First-principles data

Compound & Symmetry & Case & Method & Result \\
\hline
delta-GeS2 & I41/acd & S on Ge's site & DD-RSH-CAM & (1+/2+) double donor level above the valence band 0.95 eV; (1+/2+) double donor level below the conduction band 3.17 eV; (0/1+) donor level above the valence band 1.53 eV; (0/1+) donor level below the conduction band 2.58 eV; (1-/0) acceptor level above the valence band 2.38 eV; (1-/0) acceptor level below the conduction band 1.74 eV \\
Y2PdAl8 & P4/mmm & (001) surface, ending in 2 Al over Y & r2SCAN meta-GGA & work function 4.38 eV \\